r²SCAN gives ilmenite-type ZnGeO₃ (R3̄, No. 148) a bulk modulus K of 196 GPa.
r²SCAN gives InAl₃₁N₃₂ (P4̄3m, No. 215) a bulk modulus K of 208 GPa.
r²SCAN predicts that Rh₄ZnAl₃ (Pmmm, No. 47) has a bulk modulus K of 211 GPa.
r²SCAN gives Ag₈V₇MoF₄₈ (P1̄, No. 2) a bulk modulus K of 17 GPa.
r²SCAN predicts that BaPd(NO₂)₄·H₂O (P2₁/c, No. 14) has a bulk modulus K of 29 GPa.
r²SCAN gives Mo5GeB2 (I4/mcm) a bulk modulus K of 272 GPa.
r²SCAN gives half-Heusler MnPdSb a bulk modulus K of 103 GPa.
r2SCAN+U gives Cu3Co3Te2O12 (R-3) a bulk modulus K of 163 GPa.
r2SCAN+rVV10 predicts that Mg₄CdTe₅ (P3m1, No. 156) has a bulk modulus K of 39 GPa.
r²SCAN gives Pd₄Cu₅Al (P4/mmm, No. 123) a bulk modulus K of 172 GPa.
r2SCAN+rVV10 predicts that SrGaAsO (Cmcm, No. 63) has a bulk modulus K of 64 GPa.
r2SCAN+rVV10 predicts that CdInSbTe (Pmm2) has a bulk modulus K of 43 GPa.
r²SCAN predicts that Li4Sn3S8 (R-3m) has a bulk modulus K of 46 GPa.
r2SCAN+rVV10 predicts that Hf₂CS MAX phase (P6₃/mmc, No. 194) has a bulk modulus K of 188 GPa.
r2SCAN+rVV10 gives PbTiO₄ (P4/n, No. 85) a bulk modulus K of 86 GPa.
r2SCAN+rVV10 gives theta-Al₂O₃ a bulk modulus K of 207 GPa. Experimentally, Al2O3 (R-3c) has a bulk modulus of 250 GPa (ceramic, hot-pressed, density 3.92 g/cm3, ultrasonic velocity).
r²SCAN gives ScB₃O₆ (C2, No. 5) a bulk modulus K of 80 GPa.
r²SCAN predicts that Y₂Ge₂O₇ (P1̄, No. 2) has a bulk modulus K of 126 GPa.
r²SCAN gives V36Rh17IrC18 (P-6m2) a bulk modulus K of 261 GPa.
r²SCAN gives Pt₃Ge₄ (R3̄m, No. 166) a bulk modulus K of 146 GPa.
r2SCAN+rVV10 gives Ag₂SnTeS₂ (Imm2, No. 44) a bulk modulus K of 52 GPa.
r²SCAN predicts that Fe₅GaAl₄ (P4/mmm, No. 123) has a bulk modulus K of 141 GPa.
r2SCAN+rVV10 gives GdRhZn (Pnma, No. 62) a bulk modulus K of 110 GPa.
r²SCAN gives Ba₄TiN₄ (P1̄, No. 2) a bulk modulus K of 53 GPa.